Computed values

We ran HSE06 on a C DB with three Si nearest neighbours near the interface of SiO2/4H-SiC, polar faces (0.8 Å into the 4H-SiC from interface 2, the C face, (000-1), of 4H-SiC against SiO2, total charge +1, reaction: among the atoms of C-H + H in a bond of the channel, a step that breaks C-H and Si-H and forms C-H and C-Si) (remark: one path at one site in one model; the products have a lower arrangement; this method missed its lab check) and found that its energy of the final state relative to the neutral dangling bond alone, H2 in the gas and a hole at the valence edge of 4H-SiC is -1.86 eV.